First-principles data

* Tc9Al8Ge10 in I4mm, temperature: 1600: PET-MAD, by classical dynamics at 300 K linear CTE at room temperature (MD, universal potential) 9.2 10⁻⁶/K